Simulation summary

[PET-OMat-S (machine-learned potential)] Se₄SnZr (P2/m, no. 10) (remark: doubtful: it includes the strain energy of another functional's geometry): formation energy from the elements = -0.8 eV atom⁻¹
[LDA] Cd₄STe₃ (Pmm2, no. 25): formation energy from the elements = -0.4 eV atom⁻¹